DFT results

rhombohedral perovskite LaAlO3, N at the O position adjacent to Ca at the La position
functional: HSE
remark: Ca_La–N_O(+6) may not be converged
pair binding energy for (Ca_La–N_O)^{••••••} from Ca_La^{•} + N_O^{••••} + h⁺ (positive = bound): 2.18 eV